HSE06 ΔSCF on r2SCAN geometries predicts that a Ga atom (neighbours O at 1.95, 1.97, 2.05, 2.07 and 2.07 Å; H at 1.70 Å; nearest metal Ga at 3.02 Å; 1.7 Å from the defect) at interstitial H (charge -1; as H on metal; nearest metals Ga at 1.7 Å, Zn at 1.8 Å, Ga at 2.9 Å, Zn at 2.9 Å and Ga at 3.2 Å) in amorphous InGaZnO4 (remark: not checked against measurements; a learned potential made the glass; usually not the lowest form at this charge; without the cell's charged background, about 0.2 eV higher per unit of positive charge) has a XPS chemical shift ΔE_b of the Ga 2p level relative to its mean in the defect-free film of -0.34 eV.